{"formula": "bare (110) face of tungsten", "case": "bis(ethylbenzene)molybdenum adsorbed on a full inhibitor layer of trimethoxy(propyl)silane (bound by Si(nPr)(OMe)3 → SiC5H13O2* + CH2O* + ½ H2; 2.0 per nm²), less one molecule per cell,, supercell area of 1.48 nm²", "xc": "transition-state theory on optB88-vdW//r²SCAN+rVV10", "remark": "not checked against measurements; the reference layer relaxed to a lower form; with estimated vibrations", "Arrhenius activation energy of molecular desorption at 250 °C [eV]": 1.31, "base-10 logarithm of the rate constant for desorption of the intact molecule in s⁻¹ at 150 °C": 4.3, "base-10 logarithm of the rate constant for desorption of the intact molecule in s⁻¹ at 250 °C": 7.3, "base-10 logarithm of the rate constant for desorption of the intact molecule in s⁻¹ at 350 °C": 9.3}
{"formula": "SiO2(101) (α-cristobalite, 4.9 single SiOH/nm²)", "case": "MoOCl4 adsorbed, supercell area of 1.63 nm²", "xc": "transition-state theory on r²SCAN+rVV10", "remark": "not checked against measurements", "Arrhenius activation energy of molecular desorption at 250 °C [eV]": 0.82, "log10 of the frequency factor for molecular desorption in s⁻¹ at 250 °C": 17.4, "base-10 logarithm of the rate constant for desorption of the intact molecule in s⁻¹ at 150 °C": 7.5, "base-10 logarithm of the rate constant for desorption of the intact molecule in s⁻¹ at 250 °C": 9.4, "base-10 logarithm of the rate constant for desorption of the intact molecule in s⁻¹ at 350 °C": 10.7, "base-10 logarithm of the rate constant for desorption of the intact molecule in s⁻¹ at 450 °C": 11.6}